Ca2VN3 [C2/c, monoclinic], external pressure of 2 GPa by B3LYP → calculated minimum direct energy gap 3.332 eV
HfTa3CN3 [Amm2] by DFT-PBE → N(E) within ~0.2 eV of EF 0.291 states/eV per atom
ScGa2AlO6 [R3] by DFT-PBEsol (remark: without LO-TO splitting) → highest phonon wavenumber at q = 0 (without LO–TO splitting) 676 cm-1
ordered ZnS0.5Se0.5 [P3m1, trigonal] by DFT-r2SCAN → cell volume per atom 21.1 Å³/atom
rutile-type ZrO2 [P42/mnm, tetragonal], (001) in-plane biaxial strain of -2.25% by PET-OMat-S+D3(BJ) (machine-learned potential) → strain-induced change in total energy 13.79 meV atom⁻¹, mean in-plane normal stress in the tension-positive convention -7.832 GPa
SrCaZrPtO6 [Pmmm, orthorhombic] by DFT-PBEsol → enthalpy of formation -2.42 eV per atom
Zr2NbWC4 [C2/m, monoclinic], +2.4% axial strain in the [100] direction by DFT-PBEsol → cell volume per atom 11.7 Å³/atom
Al4HfZrC5 [R3m, rhombohedral], (0001) in-plane biaxial strain of -1.5% by PET-OMat-S (machine-learned potential) → cell volume per atom 11.7 Å³/atom
ZrNbSiGe [Pmm2], at 3 GPa by MACE-MPA-0 (machine-learned potential) → cell volume per atom 17.1 Å³/atom
Ba2LaTaO6 [R-3], -2.25% uniaxial strain along [0001] by DFT-PBE → CBM effective mass 0.77 m_e
MgCuO2 [P-6m2] by PET-OMat-S (machine-learned potential) (remark: without LO-TO splitting) → highest phonon wavenumber at q = 0 (without LO–TO splitting) 545 cm-1
BiCoS3 [P4mm, tetragonal], uniaxially strained by +2% along [001], zero transverse strain by DFT-PBE → N(E) within ~0.2 eV of EF 0.773 states/eV per atom